La-on-Si substitutional center near the interface of SiO₂ with the polar basal planes of 4H-SiC, 0.9 Å deep in 4H-SiC from interface 2, SiO₂ on the (0001̄) C face, 4-fold C-coordinated site by HSE06 (remark: one site in one model; includes a wider rearrangement of the stack) -> transition level above valence band of 4H-SiC (+1/0) 0.81 eV, transition level below conduction band of 4H-SiC (+1/0) 2.33 eV, transition level above valence band of amorphous SiO2 (+1/0) 3.16 eV, transition level below conduction band of amorphous SiO2 (+1/0) 4.31 eV, transition level above valence band of 4H-SiC (0/-1) 1.84 eV, transition level below conduction band of 4H-SiC (0/-1) 1.29 eV